DFT results

compound; symmetry; system; method; remark; result
Na3CaMg3AlF14; R-3m; -; DFT-r2SCAN; -; static dielectric constant ε0 7.1
Pt₄Ti₂ZrSb₄; I4̄2m, tetragonal; -; HSE06 + spin-orbit coupling; -; 900 K intrinsic carrier concentration 6.3e+16 cm^-3
CuAlCr4Te8; F-43m; -; r2SCAN+rVV10; -; "energy above hull (E_hull) 0.0 meV atom⁻¹; energy of cohesion 3.51 eV per atom; calculated density 6.06 g/cm3; formation energy per atom including spin-orbit coupling -0.433 eV per atom"
Ba4Ir3O10; P21/c; -; DFT-r2SCAN; -; "dω_max/dP 10.1 cm-1/GPa; Grüneisen constant of the highest-frequency vibration 1.69; lowest mode Grüneisen constant from 50 cm-1 upwards 0.32; bulk modulus (K) 110 GPa"
β-AlCuCl₄; -; -; r2SCAN+rVV10; without LO-TO splitting; maximum zone-center phonon frequency (no LO-TO splitting) 522 cm⁻¹
LiNbO3-type TiNiO₃; -; for T = 300 K; r2SCAN+U; -; "phonon thermal conductivity along the a axis 13 W m⁻¹ K⁻¹; lattice contribution to the b-axis thermal conductivity 13 W m⁻¹ K⁻¹; lattice thermal conductivity along [001] 13 W m⁻¹ K⁻¹"
SnIn₂ZnAs₄; I4̄2m, tetragonal; electrons as charge carriers; r2SCAN + spin-orbit coupling; The undoped crystal's own electrons and holes change the coefficient by 10 μV/K or more up to 10¹⁸ per cm³ at 600 K and up to 10¹⁸ at 900 K, and the second set's often at heavier doping and lower temperature too. Those values hang on the gap, and on giving electrons and holes the same relaxation time. r2SCAN usually makes a gap too narrow. HSE06 gives these bands a gap of 0.49 eV; "thermopower at 900 K for a doping level of 1e+18 cm⁻³ -100 uV/K; thermopower at 900 K for a doping level of 1e+19 cm⁻³ -102 uV/K"
CaLaAl3O7; P21; -; DFT-r2SCAN; -; "highest thickness-shear piezoelectric coupling K² 6.6 %; largest effective transverse piezoelectric coefficient of a clamped film 0.90 C m⁻²; largest piezoelectric energy harvesting (PEH) figure of merit 6.9 GPa"
GaCuTeS; I2₁2₁2₁, orthorhombic; -; DFT-r2SCAN; -; "mean phonon frequency ⟨ω⟩ for Cu atoms 114 cm⁻¹; mean phonon frequency ⟨ω⟩ for Ga atoms 168 cm⁻¹; mean phonon frequency ⟨ω⟩ for Te atoms 125 cm⁻¹; mean phonon frequency ⟨ω⟩ for S atoms 253 cm⁻¹"
DySe₂; P4/nmm, tetragonal; -; r2SCAN + spin-orbit coupling; The undoped crystal's own electrons and holes change the coefficient by 10 μV/K or more up to 10²⁰ per cm³ at 300 K, up to 10²¹ at 600 K and up to 10²¹ at 900 K, and the second set's often at heavier doping and lower temperature too. Those values hang on the overlap, and on giving electrons and holes the same relaxation time. r2SCAN can close a real gap; "intrinsic S at room temperature (DOS scattering model) 1 uV/K; intrinsic S at T = 600 K (DOS scattering model) 4 uV/K; intrinsic S at T = 900 K (DOS scattering model) 7 uV/K"
quaternary Heusler AlCoFeTi; -; -; DFT-r2SCAN; -; "wavenumber of the most intense infrared band 298 cm⁻¹; highest infrared intensity among the vibrational modes 2631 km/mol; total integrated IR intensity 4524 km/mol; highest polar LO phonon frequency 388 cm⁻¹"
Rh₂Ta; Pnma, orthorhombic; -; DFT-r2SCAN; -; "vibrational Helmholtz energy A_vib at 50 K 27 meV atom⁻¹; vibrational Helmholtz energy A_vib at 100 K 23 meV atom⁻¹; vibrational Helmholtz energy A_vib at 200 K 2 meV atom⁻¹; vibrational Helmholtz energy A_vib at 298 K -30 meV atom⁻¹; vibrational Helmholtz energy A_vib at 600 K -172 meV atom⁻¹; vibrational Helmholtz energy A_vib at 1000 K -419 meV atom⁻¹"